Calculated properties

orthorhombic Tm3Cu4Si4(110) surface in Immm; DFT-r2SCAN; adsorption energy of intact NH3 (r²SCAN) -1.21 eV